{"formula": "Si3As4", "sg": "P-43m, cubic", "case": "-4.5% uniaxial strain along [111]", "xc": "DFT (r2SCAN)", "remark": "without LO-TO splitting", "highest optical phonon frequency at Γ [cm-1]": 442}